harmonic transition-state theory on r2SCAN+rVV10//rev-vdW-DF2 run on (CH3)2NNH2* → CH3N(CH2)NH2* + H* on Ru(0001) precovered with 2.9 PF3/nm², slab cell with a surface area of 1.02 nm² (remark: the same calculation in rev-vdW-DF2 missed its lab check on clean surfaces' barriers; may be too fast, as any rise to the separated fragments isn't counted) finished: log10 of the forward rate constant in s⁻¹ (200 °C) = 6.4, log10 of the forward rate constant in s⁻¹ (300 °C) = 7.5, log10 of the forward rate constant in s⁻¹ (400 °C) = 8.3
BEEF-vdW on rescaled rev-vdW-DF2 geometries run on Ge-substituted Ti(0001) (one host atom replaced in the top layer) (remark: the same calculation in rev-vdW-DF2 missed its lab check on pure metals; magnetic, but relaxed without spin) finished: substitution energy (Ge taken from solid Ge, Ti returned to solid Ti) = -2.17 eV, segregation energy (from the like site 4.5 Å deep, negative if this site is favored) = -0.73 eV
r2SCAN+rVV10//rev-vdW-DF2 run on reaction Ni(CH2CHCH2)(Cp)* → Ni(CH2CCH2)(Cp)* + H* on Ni-terminated δ-Ni2Si(100) (axes b < a < c) precovered with 7.6 H per nm², slab cell with a surface area of 1.05 nm² (remark: the same calculation in rev-vdW-DF2 missed its lab check on clean surfaces' barriers; the surface itself rearranges; the layer rearranges into a higher form than its reference, and a lower one may exist; only an estimate, as no saddle converged) finished: energy of the transition state relative to the gas-phase reactant = -1.24 eV
B3LYP-D4/C-PCM run on first transition state, in aqueous solution, for Si-O bond cleavage in the low-k SiOCH model cluster Si(CH3)2(OH)-OSi(OH)3 by HF2⁻, 3 further explicit waters, etchant at 1 mol/L, associative path; at this point: Si-F forms finished: Si-O distance (bond to the leaving group) = 1.648 Å, magnitude of the imaginary frequency = 136 cm-1, Si-F distance (forming bond) = 2.266 Å, angle between the forming bond and the bond to the leaving group = 82 degrees
r2SCAN+rVV10 run on a free-standing (101) film of 6 cation layers cut from tetragonal (P42/nmc) ZrO2, indexed on a 3.6 × 3.6 × 5.2 Å cell, 1×2 cell, bare, doped with 2 La for Zr and 1 O vacancy per 91 Å² cell, dopants in the outermost cation layer (remark: this method missed its lab check; the doped film is only metastable with the dopants in the middle) finished: segregation energy from the film's middle (negative if favorable) = -1.722 eV per La
r2SCAN on HSE06 geometries run on monoclinic hafnium oxide, defect pair of a substitutional zirconium impurity at the hafnium site and a substitutional zirconium impurity at the hafnium site, charge -1, spin 1/2, about C1 symmetry, nucleus: Zr with 7 O at 2.09 to 2.30 Å, part of the defect and with the most spin (remark: hardly checked against measurements for such a metal; much of the isotropic part may be the PAW potential's error; the isotropic part is numerically unsure by about 3 MHz; the orbital term is left out, and may be large; the isotropic part lacks core polarization; in a test radical the isotropic part was over 25% off the all-electron value) finished: isotropic ⁹¹Zr hyperfine coupling a = 49.8 MHz
TASK on r2SCAN+rVV10 geometries run on 2H-MoS2 (space group P63/mmc) with I replacing 1% of the S atoms (3.7×10²⁰ cm⁻³), layered bulk, neutral dopants in a periodic supercell, undoped r2SCAN+rVV10 lattice parameters, without SOC (remark: not checked against measurements; its carriers are neither clearly free nor bound; the conduction band edge is ill-defined) finished: shift on doping of the lowest level into which the conduction band edge splits (majority spin) = -0.218 eV, spectral weight of the lowest level into which the conduction band edge splits (majority spin) = 28 %, shift on doping of the second-lowest level into which the conduction band edge splits (majority spin) = 0.004 eV, spectral weight of the second-lowest level into which the conduction band edge splits (majority spin) = 59 %, shift on doping of the third-lowest level into which the conduction band edge splits (majority spin) = 0.149 eV, spectral weight of the third-lowest level into which the conduction band edge splits (majority spin) = 10 %
HSE06 on r2SCAN geometries run on orthorhombic Pmc2₁ MgZnO2 with Ce at 1.3×10²¹ cm⁻³ on 6.25% of Mg sites, non-SOC calculation, ordered alloy host at its undoped r2SCAN lattice constants, periodic neutral impurity array (remark: not checked against measurements) finished: Fermi level above the conduction band edge = 1.127 eV
optB88-vdW//rev-vdW-DF2 run on surface reaction O2(a) → 2 O(a) on iridium (111) precovered with 2.5 Me-amd per square nanometre, 1.61 nm² cell, Me-amd: N,N'-dimethylacetamidinate (remark: the same calculation in rev-vdW-DF2 missed its lab check on clean surfaces' barriers; any barrier to entering the layer is left out) finished: energy of the transition state relative to the gas-phase reactant = -1.94 eV
r2SCAN molecular dynamics run on clean MgO(100), one impact of a neutral 50 eV Ar atom, 0° incidence, targeted 0.1 Å from the highest atom, which is O, passing 0.09 Å from O level with the top and 0.10 Å from Mg 2.1 Å under the top, 0 K slab, z positive into the surface from the host's highest atom (remark: one trajectory, not a mean) finished: kinetic energy of the slab (at 0.8 fs) = 0.00 eV, kinetic energy of the slab (at 5 fs) = 0.00 eV, kinetic energy of the slab (at 9.2 fs) = 0.02 eV, kinetic energy of the slab (at 13.5 fs) = 0.80 eV, kinetic energy of the slab (at 18.6 fs) = 9.52 eV, kinetic energy of the slab (at 27.3 fs) = 21.49 eV
PBEsol on r2SCAN geometries run on ScAl in Pm-3m, No. 221, iridium impurity atoms dissolved, chemical potentials bounded by the elemental phases or spontaneous vacancy formation, competing compounds not considered (remark: the same calculation in r2SCAN missed its lab check; may not be converged with the cell's size; this route is in doubt) finished: equilibrium activation energy of diffusion by Sc vacancies, from its most stable site (Sc-rich) = 4.47 eV, equilibrium activation energy of diffusion by Sc vacancies, from its most stable site (Al-rich) = 1.67 eV
DFT-LDA run on 1 B_Mg + 1 Li_Mg in 16-formula-unit rock-salt MgO, stress-free monoclinic cell (Cm), most stable ordering examined, a ≤ b ≤ c in pseudocubic notation, constant-strain values for one domain at 0 K (remark: not checked against measurements; r2SCAN+rVV10 misses the rise in permittivity seen in real (Be,Mg)O films) finished: permittivity between fields of ±1 MV/cm (along c) = 10.0, polarization induced by 1 MV/cm (along c) = 0.80 μC/cm², energy density stored at 1 MV/cm (along c) = 0.40 J/cm³
TASK on r2SCAN geometries run on SiGe (F-43m) with Cd on 3.12% of the Si sites (7.3×10²⁰ cm⁻³), ordered alloy, periodic array of neutral dopants, at the undoped r2SCAN lattice, no spin-orbit coupling (remark: not checked against measurements; its carriers are neither clearly free nor bound) finished: shift of the conduction band edge on doping (aligned at the host's cores) = 0.077 eV, spectral weight kept by the conduction band edge = 96 %, share of the conduction band edge on Cd = 0.8 %, spin splitting of the conduction band edge (minority minus majority) = 0.002 eV
HSE06 on r2SCAN+rVV10 geometries run on RP-phase Ba4Ti3O10, (001) growth plane, -2% equibiaxial in-plane strain, Fmm2 (remark: not checked against measurements) finished: calculated band gap = 3.3 eV
DFT (r2SCAN) run on P substituting for Si at the coincidence interface of tetragonal MoSi2(110) with O-terminated α-quartz SiO2(0001), one solute atom per 1.59 nm², matched at 9:7 surface cells, rotated by 19°, SiO2 strained by 4.4% and 4% (remark: not checked against measurements; an idealized interface, with no sites tried inside the SiO2; the partner has distorted; the conductor would break within itself first; the fracture surfaces are metastable; the bare oxygen-rich face may have a lower form) finished: free-surface segregation energy from a substitutional site in bulk MoSi2 (negative if bound) (solute on the MoSi2 fracture surface) = -1.84 eV
DFT (PBEsol) run on B1 zirconium nitride, substitutional hafnium impurity at the zirconium site (remark: not checked against measurements) finished: relaxation volume = -0.7 Å³, slope of the formation energy with tensile biaxial strain in the (001) plane = 20 meV/%, slope of the formation energy with tensile strain under uniaxial stress along [100] = 8 meV/%
r2SCAN+rVV10 run on glassy La2Si2O7, reaction La-O + NH3 → La-NH2 + H-O of one molecule with one La-O bond, one bond chosen for a low-lying TS, d(La–O) = 2.36 Å, ∠La–O–La = 109° and 110° from this bond, 7 O on the attacked La, 3 La on the leaving O (remark: a learned potential made the glass; other bonds change too) finished: zero-point correction to the energy of the molecule beside the bond before it reacts (relative to the free gas and the empty glass) = 0.13 eV
RPBE on r2SCAN geometries run on TiTaN2 in I41/amd, Sb on Ti's site, an ordered alloy (remark: not checked against measurements) finished: solution energy (against bulk Sb and bulk Ti) = 7.67 eV
DFT (PBEsol) run on Ti_Si at the Σ11 (113)[1-10] symmetric tilt grain boundary in CaF2-type NiSi2, 0.72 nm² per solute atom (remark: not checked against measurements; the cut leaves faces that lie above the crystal's plain ones) finished: Rice-Wang change in the work of separation per solute atom (negative if embrittling) (solute at its most stable site on either fracture surface) = 1.02 eV
DFT (r2SCAN) run on Mo in Im-3m, cleavage through a sheet of Zn on Mo sites in the (100) plane, 2.52 Zn per nm² or 1 per 4 primitive cells of the plane, neutral cell, cut between atomic planes 1.58 Å apart (remark: r2SCAN probably overstates the clean faces' magnetism) finished: traction (at a rigid opening of 0.25 Å) = 27.6 GPa, traction (at a rigid opening of 0.45 Å) = 37.1 GPa, traction (at a rigid opening of 0.65 Å) = 39.2 GPa, traction (at a rigid opening of 0.9 Å) = 36.2 GPa, traction (at a rigid opening of 1.4 Å) = 25.0 GPa, traction (at a rigid opening of 2.2 Å) = 10.9 GPa
DD-PBE0 on HSE06 geometries run on 4H-silicon carbide in P6_3mc, No. 186, defect pair of a substitutional beryllium impurity at the silicon site and an interstitial hydrogen atom, 4H polytype, charge 0, spin 1/2, on the quasi-cubic site of Si, about C1 symmetry, nucleus: Si with 4 C at 1.86 to 1.90 Å, 1.86 Å from the atom with the most spin (remark: the isotropic part lacks core polarization) finished: isotropic ²⁹Si hyperfine coupling a = 15.9 MHz, axial ²⁹Si hyperfine coupling b (A∥ = a + 2b) = 0.26 MHz
DFT (r2SCAN) run on In-site-doped In2O3 (Ia-3) with [Se]/([Se] + [In]) = 3.12% (9.5×10²⁰ cm⁻³), neutral impurity under periodic boundary conditions, site surrounded by 6 O, site-symmetry group 1, cell held at the undoped r2SCAN lattice, without spin-orbit coupling (remark: not checked against measurements; another form is close in energy, and other methods may prefer it) finished: Fermi level above the conduction band edge (undoped host with as many electrons in jellium) = 1.212 eV
HSE06-D3(BJ)//r2SCAN+rVV10 run on silicon (100)-(2×1) with a single chlorine on each dimer atom, etch step (*Ge)SiCl3 + *Si-Cl → *Ge-*Si + SiCl4(g), where the two that stay were already bonded before the step (SiCl4 leaving, with a neighbour's Cl; once the site has reacted with 2 Cl2; Ge in place of two of the site's Si neighbours), 1.18 nm² slab cell (remark: not checked against measurements; includes the strain of a crowded layer) finished: reaction energy (to the adsorbed products, before desorption) = -0.69 eV
DFT (PBEsol) run on adsorbate-free Rh(111), band of the symmetric Rh-Si stretch of SiH bonded to three Rh (one mode per cell) at the reacting site after the step SiH2Cl* → SiH2* + Cl* (earlier: SiH2Cl2 dissociates at its bond to Cl), 1.0 nm² per periodic cell (remark: not checked against measurements; the product may have lower forms) finished: infrared intensity (per cell, field normal to the surface) = 2.3 km/mol
HSE06 on r2SCAN geometries run on tin-doped c-BN (F-43m) (Sn on 6.25% of B sites, 5.3×10²¹ Sn atoms per cm³), regularly spaced neutral dopants, constrained to the pristine r2SCAN cell, no SO coupling (remark: this method missed its lab check) finished: calculated change in the band gap (undoped host with as many electrons in jellium) = -0.188 eV, optical effective mass (undoped host with as many electrons in jellium) = 0.452 m_e, unscreened plasma energy (undoped host with as many electrons in jellium) = 4.03 eV
r2SCAN on r2SCAN+rVV10 geometries run on a free-standing (001) film of 6 cation layers cut from polar orthorhombic (Pca21) ZrO2, polar axis c, with 2 × (OH⁻ added on the positive face and H⁺ added on the negative face) per 27 Å² cell, faces named by its polarization as cut (remark: not checked against measurements; the film left that phase as it relaxed, and what it became depends on the search; rough, as the bare film leaves this phase) finished: energy change from the bare film (per pair of charges put on the faces, taking up H2O, negative if favorable) = -1.940 eV
PBEsol ΔSCF on r2SCAN+rVV10 geometries run on α-cristobalite SiO2(101) with 4.9 single silanols per nm², Si atom (in C6H18Cl2GeSbSi2; bonded to 3 C and Sb; one of 2 alike) of the adsorbed product of the step O-GeCl3* + Sb(SiMe3)3 → O-GeCl2(Sb(SiMe3)2)* + SiMe3Cl (earlier: GeCl4 binds at O-H and loses Cl as HCl), coverage 0.61 per nm² (remark: not checked against measurements; the product may have lower forms; less sure, as electrons probably drifted into a level that the hole pulls down) finished: core-level Si 2p3/2 binding-energy shift (relative to Si bonded to 3 C and Sb in gaseous Sb(SiMe3)3) = 0.32 eV
r2SCAN on r2SCAN+rVV10 geometries run on bare α-Al2O3(0001), surface Al atom (bonded to 4 O; 1.9 Å below the adsorbate-free surface's top heavy atom) beside the adsorbed product of the step SiCl3* → SiCl2* + Cl* (earlier: Si2Cl6 dissociates at its bond to SiCl3; SiCl3 = trichlorosilyl), coverage 0.73 per nm² (remark: the product may have lower forms) finished: Bader charge of Al (ground state) = 2.48 e, Bader charge of Al (with the core hole, counting its charge) = 2.91 e
hybrid DFT (HSE06) run on wurtzite gallium nitride, defect pair of a substitutional indium impurity at the gallium site and an interstitial hydrogen atom, global-minimum configuration found for each charge state (remark: not checked against measurements) finished: change in formation energy at a hydrostatic volume change of -1.5% (charge -1, Fermi level at the valence band top) = 211 meV, change in formation energy at a hydrostatic volume change of +1.5% (charge -1, Fermi level at the valence band top) = -206 meV, change in formation energy at -2% biaxial strain in the (001) plane (charge -1, Fermi level at the valence band top) = 299 meV, change in formation energy at +2% biaxial strain in the (001) plane (charge -1, Fermi level at the valence band top) = -446 meV, change in formation energy at -1% strain under uniaxial stress along [100] in the most favourable orientation (charge -1, Fermi level at the valence band top) = 8 meV, change in formation energy at +1% strain under uniaxial stress along [100] in the most favourable orientation (charge -1, Fermi level at the valence band top) = -92 meV
DD-RSH-CAM run on zircon-type ZrSiO4, substitutional rhenium impurity at the zirconium site finished: highest stable charge = 3 e
hybrid DFT (HSE06) run on hexagonal germanium dioxide, substitutional magnesium impurity at the germanium site, charge +1, spin 3/2, about C2 symmetry, nucleus: O with 1 Ge at 1.82 Å and 1 Mg at 1.97 Å, with the most spin, mean of 2 alike (remark: a lower, rearranged state exists; the ground state is unsure) finished: net p spin on the atom (in its PAW sphere) = 0.718 electrons
DFT-LDA run on bilayer of α-In2Se3-type In2Te3 (fourfold side down) on α-In2Se3-type In2Te3 (fourfold side up) in AcBbA BaAcB stacking, sites labeled bottom to top, uppercase for anions and lowercase for cations (remark: not checked against measurements) finished: interlayer spacing between the facing atomic planes = 3.164 Å, interlayer shear mode of rigid layers = 10.8 cm-1, interlayer breathing mode of rigid layers = 20.2 cm-1